Calculated properties

monoclinic hafnium oxide in P2_1/c, complex of Sr on the Hf site and Ti on the Hf site, charge -1, spin 1/2, about C1 symmetry, nucleus: Hf with 7 O at 2.04 to 2.21 Å, 2.16 Å from the atom with the most spin | HSE06 (remark: this charge is never the stable one; the isotropic part lacks core polarization) | principal ¹⁷⁷Hf hyperfine value (smallest in size): -10.3 MHz | principal ¹⁷⁷Hf hyperfine value (middle in size): -10.5 MHz | principal ¹⁷⁷Hf hyperfine value (largest in size): -12.1 MHz
alpha-quartz SiO2 in P3221, Ge on Si's site next to Hf on Si's site, charge -1, spin 1/2, about C1 symmetry, nucleus: Hf with 5 O at 1.92 to 2.55 Å, part of the defect, 3.14 Å from the atom with the most spin | HSE06 (remark: a lower, rearranged state exists; the isotropic part lacks core polarization) | principal ¹⁷⁷Hf hyperfine value (smallest in size): 3.31 MHz | principal ¹⁷⁷Hf hyperfine value (middle in size): 3.70 MHz | principal ¹⁷⁷Hf hyperfine value (largest in size): 4.24 MHz